Computed values

formula  system  functional  remark  log10 of the uptake rate on Ru(0001) over that on fluorinated SiO2 (150 °C)  log10 of the uptake rate on Ru(0001) over that on fluorinated SiO2 (250 °C)  log10 of the uptake rate on Ru(0001) over that on fluorinated SiO2 (350 °C)
bare Ru(0001) versus amorphous SiO2 with 4.1 F per nm²  initial uptake of tricarbonyl(trimethylenemethane)ruthenium after the inhibitor (dimethylamino)trimethylsilane (100 Pa; a full layer wherever it stays), precursor at 10 Pa  transition-state theory on r²SCAN+rVV10 (no better than guessing on published processes)  this method missed its lab check on sticking probabilities; first steps on ideal surfaces, not a film's selectivity; one patch of a glass that a learned potential made; the slab has a lower form; this approach missed its lab check on selectivity; uptake on Ru(0001) is rough; uptake on fluorinated SiO2 is rough  6.8  5.1  4.0